Calculated properties

VIr3 in Pm-3m, #221, vanadium-site hafnium, sublattice concentration 1/8; optB88-vdW (remark: doubtful: it includes the strain energy of another functional's geometry); substitution energy: -1.45 eV
Y2Au4ZnGa3 in C222, #21, gold-site palladium (site 2 of 3), sublattice concentration 1/12; hybrid DFT (HSE06); substitution energy: -0.74 eV
MoIr3 in P6_3/mmc, #194, iridium-site yttrium, sublattice concentration 1/18; DFT (PBEsol); substitution energy: 1.81 eV
zinc-blende SiGe in F-43m, Se substituting for Ge, 1 in 27; hybrid DFT (HSE06) (remark: doubtful: it includes the strain energy of another functional's geometry); substitution energy: 1.61 eV
Mo3VS4Se4 in Imm2, #44, molybdenum-site iron (next to 4 S and 2 Se), sublattice concentration 1/6; DFT (r2SCAN) (remark: doubtful: it includes the strain energy of another functional's geometry); substitution energy: 1.80 eV
SiSe2 in P21/c, Cr substituting for Si (site 1 of 2), 1 in 8; rev-vdW-DF2; substitution energy: 0.94 eV
potassium metatantalate (KTaO3) in Pm-3m, #221, potassium-site radium, sublattice concentration 1/8; r2SCAN+D3(BJ)-ATM (remark: doubtful); substitution energy: -1.10 eV
HgS in Pmn21, Cd substituting for Hg (4-fold site), 1 in 12; PET-MAD-S 1.6+D3(BJ) (machine-learned potential); substitution energy: -1.05 eV
Mg2YSi2 in P2/m, Sb substituting for Si, 1 in 12; DFT (r2SCAN); substitution energy: 0.33 eV
WMo3S2Te6 in P3m1, #156, tellurium-site antimony (site 5 of 6), sublattice concentration 1/18; rev-vdW-DF2; substitution energy: 0.70 eV
stannic sulfide (SnS2) in I4_1/amd, #141, tin-site beryllium, sublattice concentration 1/8; hybrid DFT (HSE06) (remark: doubtful: it includes the strain energy of another functional's geometry); substitution energy: 2.04 eV
MgMnC2O6 in R-3, Fe substituting for Mn, 1 in 4; DFT (r2SCAN) (remark: doubtful: the run may have ended in a false, metastable or unconverged electronic or spin state); substitution energy: 1.92 eV
ScCo4Al8 in Immm, Pb substituting for Al (next to 5 Al, 4 Co and 1 Sc), 1 in 16; PET-OMAD-S (machine-learned potential); substitution energy: 1.79 eV
AISe (AgInSe2) in R-3m, #166, indium-site gold, sublattice concentration 1/7; DFT (PBEsol); substitution energy: 1.29 eV
Sc3InO in R-3m, N substituting for O, 1 in 7; DFT (r2SCAN); substitution energy: 1.60 eV
YAgAl in P31m, #157, silver-site nickel (next to 6 Al and 3 Y), sublattice concentration 1/9; r2SCAN+rVV10; substitution energy: -0.68 eV
L12 Pd3Sn in Pm-3m, #221, palladium-site tantalum, sublattice concentration 1/24; MACE-MPA-0+D3(BJ) (machine-learned potential); substitution energy: 0.83 eV
barium metatitanate (BaTiO3) in C222_1, #20, oxygen-site bromine (site 5 of 5), sublattice concentration 1/18; MACE-MPA-0 (machine-learned potential); substitution energy: 3.74 eV
Zr2MnIr2CuAl2 in P-4m2, #115, iridium-site silver (site 1 of 2), sublattice concentration 1/8; PET-MAD-S 1.6 (machine-learned potential); substitution energy: 2.45 eV
Ta5Ru3 in P4/mmm, Hf substituting for Ta (site 3 of 3), 1 in 20; DFT (PBEsol); substitution energy: -0.52 eV
TaWS4 in R3m, #160, sulfur-site bismuth (site 4 of 4), sublattice concentration 1/16; r2SCAN+SOC (remark: doubtful: it includes the strain energy of another functional's geometry); substitution energy: 2.31 eV
SnGe2Si3N8 in R-3m, #166, nitrogen-site arsenic (next to 1 Ge and 3 Si), sublattice concentration 1/16; AM05 (remark: doubtful: it includes the strain energy of another functional's geometry); substitution energy: 4.00 eV
RbAg3Se2 in P-3m1, #164, selenium-site arsenic, sublattice concentration 1/12; PET-OMat-S (machine-learned potential); substitution energy: 1.75 eV
HfNi3Zn2 in P-3m1, #164, zinc-site copper (next to 3 Hf, 8 Ni and 3 Zn), sublattice concentration 1/12; PET-OMat-S (machine-learned potential); substitution energy: 0.36 eV
MnFe4B2P in Fmmm, #69, phosphorus-site selenium, sublattice concentration 1/4; DFT (PBEsol); substitution energy: 2.17 eV
La2ScRh4Si3 in C222, #21, rhodium-site silver (site 2 of 3), sublattice concentration 1/12; DFT (PBEsol); substitution energy: 2.04 eV
TiCu3 in P6_3/mmc, #194, copper-site manganese, sublattice concentration 1/18; r2SCAN+rVV10; substitution energy: 0.01 eV
Cu4In3AlSe8 in P1, #1, indium-site zinc (site 1 of 3), sublattice concentration 1/6; DFT (PBEsol); substitution energy: 0.00 eV
HP2-silicon(IV) sulfide in P2_1/c, #14, silicon-site iron (site 2 of 3), sublattice concentration 1/12; DFT (PBEsol); substitution energy: 2.25 eV
Hf2AgCu in P4mm, #99, silver-site nickel, sublattice concentration 1/8; hybrid DFT (HSE06); substitution energy: -0.27 eV
chalcopyrite CGSe, gallium-site silicon, sublattice concentration 1/8; PET-OMAD-S (machine-learned potential); substitution energy: 1.24 eV
Ti4MoBi in C2/m, #12, bismuth-site antimony, sublattice concentration 1/6; DFT (PBEsol); substitution energy: -0.90 eV